First-principles data

When wurtzite Zn0.67Mg0.33O with S on 4.17% of the anion sites (stress-free, one quasi-random Zn32Mg16O46S2 cell) is calculated with HSE06 (remark: not checked against measurements), the static permittivity perpendicular to c (at fixed strain) is 7.22 and the static permittivity along c (at fixed strain) is 8.30.
When wurtzite-type GaN with scandium substituted on 16.7% of the cation sites ((0001) film, 0% epitaxial strain, one Ga40Sc8N48 SQS supercell) is calculated with PBEsol (remark: not checked against measurements), the static permittivity perpendicular to c (at fixed strain) is 10.70 and the static permittivity along c (at fixed strain) is 12.37.